TiN(111) fully covered by F atoms sitting where the next N layer would be, MoOCl4 adsorbed, 0.93 nm² periodic slab, gas held at 10 Pa; transition-state theory on r²SCAN+rVV10 (remark: not checked against measurements; includes a rearrangement of the surface); log10 of the equilibrium fractional coverage by the intact molecule, ignoring reactions (250 °C) -2.0
hydroxylated monoclinic HfO2(-111), with 2.3 terminal OH and 2.3 bridging OH per nm², MoCl5 adsorbed, 1.31 nm² cell, gas at 10 Pa; transition-state theory on r²SCAN+rVV10 (remark: not checked against measurements; includes a rearrangement of the surface); log10 of the equilibrium fractional coverage by the intact molecule, ignoring reactions (250 °C) 0.0